Calculated properties

crystal & space group & functional & remark & electron effective mass [m₀] \\
\hline
KHCl$_{2}$ & C2/c & r2SCAN meta-GGA & - & 0.47 \\
Ge$_{4}$F$_{4}$IBr$_{3}$ & Cm & rVV10 & - & 0.56 \\
Na$_{3}$TaSe$_{2}$S$_{2}$ & Fmm2 & HSE06 hybrid DFT & - & 0.99 \\
KCuCl$_{2}$ & I-42d & r2SCAN meta-GGA & - & 0.39 \\
Mg5OSe4 & I-4m2 & r2SCAN+D3(BJ) & - & 0.22 \\
SrCaBiSbO$_{6}$ & R3 & r2SCAN+D4 & - & 0.54 \\
Sr$_{2}$PbO$_{4}$ & P2$_{1}$/m & MS-B86bl & - & 0.56 \\
Cs$_{2}$SrZn$_{2}$Se$_{3}$S & Cm & DFT (PBEsol) & - & 0.25 \\
MgCdZn$_{4}$S$_{6}$ & Pmm2 & r2SCAN meta-GGA & - & 0.21 \\
K$_{2}$OsO$_{2}$Br$_{2}$Cl$_{2}$ & Fmmm & DFT (PBEsol) & doubtful & 5.20 \\
CsNa2SbS4 & I-42m & DFT (PBEsol) & doubtful & 0.94 \\
Cd3Zn3S4Se2 & P3m1 & DFT (PBEsol) & - & 0.12 \\
NaCaBN$_{2}$ & I-4m2 & DFT (PBEsol) & - & 0.51 \\
SrMn$_{2}$Cl$_{6}$ & P-31m & r2SCAN meta-GGA & doubtful & 2.18 \\
In$_{3}$AlP$_{3}$Sb & R3m & r2SCAN meta-GGA & - & 0.11 \\
K$_{3}$TlBr$_{4}$ & Pm-3m & DFT-LDA & - & 0.33 \\
Ga$_{3}$PAsSb & Imm2 & rSCAN & - & 0.06 \\
CaMgPd$_{2}$O$_{6}$ & Amm2 & r2SCAN meta-GGA & doubtful & 1.08 \\
BaSnF4 & Amm2 & SG4 & - & 0.57 \\
SrSnF6 & P312 & r2SCAN meta-GGA & - & 0.69 \\
MgZnSe2 & R3m & r2SCAN meta-GGA & - & 0.16 \\
Sr$_{4}$Te$_{2}$BrCl$_{3}$ & Cm & rVV10 & doubtful & 0.52 \\
Ba$_{3}$Cd$_{3}$SbAs$_{2}$H$_{3}$ & R3 & WC & - & 0.12 \\
BaSrPb$_{2}$O$_{6}$ & I-42m & r2SCAN meta-GGA & doubtful: the gap is so narrow that the bands may be inverted & 0.26 \\